Computed values

formula & symmetry & case & theory & phonon frequency below which 50% of the heat is carried [cm-1] & phonon frequency below which 90% of the heat is carried [cm-1] \\
\hline
cubic barium tin oxide & Pm$\bar{3}$m & T = 600 K & r²SCAN & 90 & 289 \\